{"formula": "MoTeS", "sg": "R3m", "xc": "r²SCAN+rVV10", "average volume of molybdenum atoms by Bader partitioning [Å^3]": 14.3, "average volume of tellurium atoms by Bader partitioning [Å^3]": 27.3, "average volume of sulfur atoms by Bader partitioning [Å^3]": 22.3}
{"formula": "Cu7Pt4", "sg": "P-1", "xc": "r2SCAN", "average volume of platinum atoms by Bader partitioning [Å^3]": 17.0, "average volume of copper atoms by Bader partitioning [Å^3]": 10.8}
{"formula": "BaInSn4", "sg": "F-43m", "xc": "r2SCAN", "average volume of barium atoms by Bader partitioning [Å^3]": 28.2, "average volume of indium atoms by Bader partitioning [Å^3]": 31.5, "average volume of tin atoms by Bader partitioning [Å^3]": 30.8}
{"formula": "CoNi2", "sg": "Immm", "xc": "r2SCAN", "average volume of cobalt atoms by Bader partitioning [Å^3]": 10.4, "average volume of nickel atoms by Bader partitioning [Å^3]": 10.7}
{"formula": "GaZn2Sc6", "sg": "Immm", "xc": "r2SCAN", "average volume of scandium atoms by Bader partitioning [Å^3]": 16.2, "average volume of zinc atoms by Bader partitioning [Å^3]": 27.7, "average volume of gallium atoms by Bader partitioning [Å^3]": 37.1}
{"formula": "Cu8Mn", "sg": "I4/mmm", "xc": "r2SCAN", "average volume of manganese atoms by Bader partitioning [Å^3]": 11.0, "average volume of copper atoms by Bader partitioning [Å^3]": 11.9}
{"formula": "ZnSc6P2Se3", "sg": "C2/m", "xc": "r2SCAN", "average volume of scandium atoms by Bader partitioning [Å^3]": 11.3, "average volume of zinc atoms by Bader partitioning [Å^3]": 27.8, "average volume of phosphorus atoms by Bader partitioning [Å^3]": 27.8, "average volume of selenium atoms by Bader partitioning [Å^3]": 29.0}
{"formula": "ZrNiZn11", "sg": "C2/m", "xc": "r2SCAN", "average volume of zirconium atoms by Bader partitioning [Å^3]": 16.0, "average volume of nickel atoms by Bader partitioning [Å^3]": 13.1, "average volume of zinc atoms by Bader partitioning [Å^3]": 14.1}